At the MACE-MPA-0 (machine-learned potential) level, neutral Va(Ni) (next to 4 Mn and 8 Ni) in Mn2PtNi5 [P4/mmm] (32-atom cell, from the pure elements) shows a formation enthalpy of 1.73 eV.
At the PBEsol level, neutral C(Ge) in Si4GeC3 [P-43m] (32-atom cell, from the pure elements) shows a formation enthalpy of -3.00 eV.